* MnPd5 (space group P-62m): DFT (r2SCAN) (remark: the magnetic order is undecided) net spin moment 0.93 Bohr magnetons per atom
* Ti5Nb5Ge6 (space group Amm2): DFT (r2SCAN) calculated electronic band gap 0.00 eV
* NbZnAl2 (space group P4/mmm), (111) surface: r2SCAN+rVV10 E_surf 1.47 J/m2
* PtAu₃Ga₈(110) slab (space group #221): the study of adsorption in HSE06 (starting from r2SCAN's structures) HSE06 adsorption energy of CO -0.93 eV
* In4As3P (space group Pmm2), P vacancy: the study of a defect in DD-RSH-CAM (with r2SCAN+rVV10's lattice and size correction) donor level below the CBM (DD-RSH-CAM) 0.01 eV, DD-RSH-CAM acceptor transition level of the defect relative to the valence band maximum 0.69 eV, DD-RSH-CAM energy separation between the deepest defect level and the nearer of the VBM and CBM 0.07 eV
* LaGeSb (space group #63): DFT (r2SCAN) compression modulus 67 GPa
* Co3In2O8 (space group C2/m), compare: mixture: LDA against the same mixture relaxed again LDA decomposition energy (compound minus competing-phase mixture) 26 meV per atom
* SrNi₂Ir₃ (space group #191): DFT (r2SCAN) net spin moment 0.00 Bohr magnetons per atom